Computed values

- splitting of surface-bound SiH3 into surface-bound SiH2 and one hydrogen adatom on the silicon/titanium-terminated (131) face of C54 TiSi2 (a-axis shortest, c-axis longest): rev-vdW-DF2 (remark: this method missed its lab check) forward activation barrier from the adsorbed reactant 0.37 eV
- the reaction CH3OH* → CH3O* + H* on Rh(211) precovered with 1.7 (MeCp) per nm², 1.78 nm² cell: rev-vdW-DF2 (remark: this method missed its lab check on clean surfaces' barriers; the layer has a lower arrangement that the search missed) forward activation barrier from the adsorbed reactant 0.57 eV, reverse reaction barrier with respect to separately adsorbed products 1.05 eV
- elementary step CH3N(CH3)CH2CH2N* → CH3N(CH2)CH2CH2N* + H* at the Co/Si-terminated (110) surface of CoSi2: optB88-vdW//rev-vdW-DF2 (remark: the same calculation in rev-vdW-DF2 missed its lab check) forward activation barrier from the adsorbed reactant 1.08 eV
- the reaction CCHCHCCCHCHC* → CHCHCCCHCHC* + C* on Ir(100): rev-vdW-DF2 (remark: this method missed its lab check) forward activation barrier from the adsorbed reactant 1.45 eV